Computed values

Task: estimate the HSE06 result for NaB₆C [Amm2].
Answer: calculated bandgap 2.4 eV

Task: estimate the HSE06 result for Pd₂Cu₁₃ [P1̄].
Answer: calculated bandgap 0.0 eV